surface reaction Zn(C2H5)2(ads) + MoO2F2(ads) → Zn(C2H5)2F(ads) + MoO2F(ads) on Mo(110) by harmonic transition-state theory on RPBE//rev-vdW-DF2 (remark: a bond is so stretched that an adsorbate may be little more than its pieces; a lower path, on which other bonds change too, may exist; only an estimate, as no saddle converged) -> log10 of the reverse rate constant in s⁻¹ at 300 °C, per site at unit coverages 7.8
reaction of adsorbed hfac with adsorbed CH3OH to give adsorbed Hhfac and adsorbed CH3O on Ru(0001), Hhfac: hexafluoroacetylacetone (enol), hfac: hexafluoroacetylacetonate by harmonic transition-state theory on r2SCAN+rVV10//rev-vdW-DF2 (remark: the same calculation in rev-vdW-DF2 missed its lab check on barriers) -> log10 of the reverse rate constant in s⁻¹ at 300 °C, per site at unit coverages 10.6
elementary step SiH4(ads) + Cl(ads) → SiH3(ads) + HCl(ads) on C54-TiSi2(111) with Si termination by harmonic transition-state theory on RPBE//rev-vdW-DF2 -> log10 of the reverse rate constant in s⁻¹ at 300 °C, per site at unit coverages 6.7
surface reaction SiHCl3(a) → SiHCl2(a) + Cl(a) on the Si termination of hexagonal MoSi2(10-11) by harmonic transition-state theory on RPBE//rev-vdW-DF2 (remark: the saddle is mainly another motion than the bond's breaking; further bonds break past the saddle) -> log10 of the reverse rate constant in s⁻¹ at 300 °C, per site at unit coverages 4.8, log10 of the fraction of gas-phase collisions with the surface that lead to reaction at 300 °C -12.0